Simulation summary

Q: What does HISS give for a Si vacancy near the interface of SiO2 on the (0001) and (000-1) faces of 4H-SiC (0.7 Å into the 4H-SiC from interface 1, the Si face, (0001), of 4H-SiC against SiO2, at a site bonded to 3 C + 1 O) (remark: one site in one model; shallow levels aren't counted; the defect moves or rebonds away from this site; includes a wider rearrangement of the stack; its rebonding leaves an atom further out short of a bond; a broken-symmetry spin state)?
A: The most stable defect charge state at the valence-band edge of 4H-SiC is 2 e and the most stable charge state when EF lies at the CBM of 4H-SiC is -3 e.